Simulation summary

## Rh-on-Rh(111) thermal ALD (Rh(EtCp)(chd) → O3 → H2), doses: 10 Pa for 2 s then 100 Pa for 10 s then 100 Pa for 10 s, with 5 s purges, chd: 1,3-cyclohexadiene
a mean-field microkinetic model on rev-vdW-DF2 (worse than guessing on published processes) results
remark: this model missed its lab check; the model has no sink for the precursor's carbon, so any that stays limits growth; self-limited growth; not yet steady
net Rh growth per cycle (100 °C): 0.29 atoms/nm²